Within r2SCAN, Na2ScRuO6 in I4/mmm is found to have a volume of 12.1 Å³ per atom.

Ga2Al2As3Sb in P3m1 was studied in MVS, where its calculated band gap equals 1.19 eV.

Within PBEsol, La3ScPt4 in P4/mmm (on the lattice of Ca3ScPt4) is found to have a bulk modulus of 164 GPa.

Within LAK, W3Ir in Pm-3n is found to have a formation energy of -0.01 eV per atom.